Computed values

| compound | functional | threshold voltage (Vt) [V] | common logarithm of the gate leakage current per unit area [A/cm²] | channel charge density [10¹²/cm²] | effective metal work function [eV] |
|---|---|---|---|---|---|
| TiN on 2.75 nm HfO2 and 0.4 nm SiO2, cap plane with 1 Sc and 1 Ti, oxygen plane with 3 vacant, contact plane with 4 vacant, second plane with 1 C | r²SCAN | 0.645 | -8.77 | 0.954 | 4.85 |